| formula | symmetry | method | result |
|---|---|---|---|
| CoTa | Pnma, no. 62 | DFT (r2SCAN) | EFG tensor eigenvalue V_zz for Ta -14.4 ×10²¹ V/m²; quadrupole asymmetry parameter for tantalum 0.35; size of the Ta NMR quadrupolar coupling C_Q 1101 MHz; max. NQR freq. (Ta) 233 MHz; EFG tensor eigenvalue V_zz for Co 5.56 ×10²¹ V/m²; quadrupole asymmetry parameter for cobalt 0.41 |
| GdNiIn2 | Cmcm | DFT (r2SCAN) | EFG tensor eigenvalue V_zz for Gd 9.73 ×10²¹ V/m²; quadrupole asymmetry parameter for gadolinium 0.82; size of the Gd NMR quadrupolar coupling C_Q 299 MHz; max. NQR freq. (Gd) 165 MHz; EFG tensor eigenvalue V_zz for Ni -3.01 ×10²¹ V/m²; quadrupole asymmetry parameter for nickel 0.55 |
| Ir₃Mo₂V | Pmmm, no. 47 | DFT (r2SCAN) | EFG tensor eigenvalue V_zz for V -1.51 ×10²¹ V/m²; quadrupole asymmetry parameter for vanadium 0.91; size of the V NMR quadrupolar coupling C_Q 1.90 MHz; max. NQR freq. (V) 0.370 MHz; EFG tensor eigenvalue V_zz for Mo -0.94 ×10²¹ V/m²; quadrupole asymmetry parameter for molybdenum 0.76 |
| Nb₄Ta₅Ti | P4/mmm, no. 123 | DFT (r2SCAN) | EFG tensor eigenvalue V_zz for Ti -0.02 ×10²¹ V/m² |
| CrLaS₃ | Pnma, no. 62 | DFT (r2SCAN) | EFG tensor eigenvalue V_zz for La -2.97 ×10²¹ V/m²; quadrupole asymmetry parameter for lanthanum 0.48; size of the La NMR quadrupolar coupling C_Q 14.8 MHz; max. NQR freq. (La) 3.09 MHz; EFG tensor eigenvalue V_zz for Cr -2.61 ×10²¹ V/m²; quadrupole asymmetry parameter for chromium 0.51 |
| KCaCl3 | Cmcm | r2SCAN+rVV10 | EFG tensor eigenvalue V_zz for K -0.25 ×10²¹ V/m²; quadrupole asymmetry parameter for potassium 0.65; size of the K NMR quadrupolar coupling C_Q 0.370 MHz; max. NQR freq. (K) 0.197 MHz; EFG tensor eigenvalue V_zz for Ca 0.91 ×10²¹ V/m²; quadrupole asymmetry parameter for calcium 0.49 |
| Na4CdGe2Se6 | C2 | DFT (r2SCAN) | EFG tensor eigenvalue V_zz for Cd -1.78 ×10²¹ V/m²; quadrupole asymmetry parameter for cadmium 0.98; EFG tensor eigenvalue V_zz for Ge -5.72 ×10²¹ V/m²; quadrupole asymmetry parameter for germanium 0.14; size of the Ge NMR quadrupolar coupling C_Q 27.1 MHz; max. NQR freq. (Ge) 4.51 MHz |
| Cs2PbF4 | I4/mmm | DFT (r2SCAN) | EFG tensor eigenvalue V_zz for Cs -5.86 ×10²¹ V/m²; quadrupole asymmetry parameter for cesium 0.00; size of the Cs NMR quadrupolar coupling C_Q 0.486 MHz; max. NQR freq. (Cs) 0.104 MHz; EFG tensor eigenvalue V_zz for Pb -5.21 ×10²¹ V/m²; quadrupole asymmetry parameter for lead 0.00 |
| chalcopyrite zinc tin diarsenide | - | r2SCAN+rVV10 | EFG tensor eigenvalue V_zz for As -16.1 ×10²¹ V/m²; quadrupole asymmetry parameter for arsenic 0.60; size of the As NMR quadrupolar coupling C_Q 121 MHz; max. NQR freq. (As) 64.1 MHz |
| In₄Ag₄Sr | I4/m, no. 87 | DFT (r2SCAN) | EFG tensor eigenvalue V_zz for In 5.74 ×10²¹ V/m²; quadrupole asymmetry parameter for indium 0.83; size of the In NMR quadrupolar coupling C_Q 107 MHz; max. NQR freq. (In) 16.8 MHz |
| samarium(III) phosphate (SmPO₄) | P2₁/c, no. 14 | DFT (r2SCAN) | EFG tensor eigenvalue V_zz for P -1.05 ×10²¹ V/m²; quadrupole asymmetry parameter for phosphorus 0.39 |
| Fe₂Ra₂RbF₉ | P1, no. 1 | r2SCAN+U | EFG tensor eigenvalue V_zz for Rb -0.84 ×10²¹ V/m²; quadrupole asymmetry parameter for rubidium 0.04; size of the Rb NMR quadrupolar coupling C_Q 2.72 MHz; max. NQR freq. (Rb) 1.36 MHz |
| TaOI₂ | C2/m, no. 12 | r2SCAN+rVV10 | EFG tensor eigenvalue V_zz for Ta -62.8 ×10²¹ V/m²; quadrupole asymmetry parameter for tantalum 0.20; size of the Ta NMR quadrupolar coupling C_Q 4815 MHz; max. NQR freq. (Ta) 1028 MHz; EFG tensor eigenvalue V_zz for O -1.79 ×10²¹ V/m²; quadrupole asymmetry parameter for oxygen 0.05 |
| BaFr₂P₂O₆ | R3̄m, no. 166 | DFT (r2SCAN) | EFG tensor eigenvalue V_zz for P -0.65 ×10²¹ V/m²; quadrupole asymmetry parameter for phosphorus 0.00; EFG tensor eigenvalue V_zz for O 7.45 ×10²¹ V/m²; quadrupole asymmetry parameter for oxygen 0.27; size of the O NMR quadrupolar coupling C_Q 4.61 MHz; max. NQR freq. (O) 1.36 MHz |
| gallium orthoniobate (GaNbO₄) | Pnc2, no. 30 | DFT (r2SCAN) | EFG tensor eigenvalue V_zz for Ga 2.72 ×10²¹ V/m²; quadrupole asymmetry parameter for gallium 0.96; size of the Ga NMR quadrupolar coupling C_Q 11.2 MHz; max. NQR freq. (Ga) 6.43 MHz; EFG tensor eigenvalue V_zz for Nb 12.8 ×10²¹ V/m²; quadrupole asymmetry parameter for niobium 0.30 |
| BiLi₂IO₆ | R3̄, no. 148 | DFT (r2SCAN) | EFG tensor eigenvalue V_zz for O 15.0 ×10²¹ V/m²; quadrupole asymmetry parameter for oxygen 0.17; size of the O NMR quadrupolar coupling C_Q 9.28 MHz; max. NQR freq. (O) 2.77 MHz |